DFT results

Task: estimate the r2SCAN+rVV10 result for GdTi₃Te₆ in C2/m.
Answer: formation enthalpy -1.02 eV atom⁻¹

Q: What does r²SCAN give for MgCdBe₂Te₄ in I4̄?
A: The calculated E_g (direct) is 2.51 eV.

Q: What does r²SCAN give for AgFe2O4 in P2/m?
A: The crystallographic density D_x is 5.23 g/cm^3 and the cohesive energy is 4.50 eV atom⁻¹.

Task: estimate the r²SCAN result for sodium trifluorostannate (NaSnF₃) in P6₃mc.
Answer: modulus of elasticity in shear 14 GPa and Young's modulus E 34 GPa